Calculated properties

* gaseous Ru(hfac)2, hfac: hexafluoroacetylacetonato: ωB97M-V//PBE0-D3(BJ) energy of the singlet relative to the triplet 49.0 kJ/mol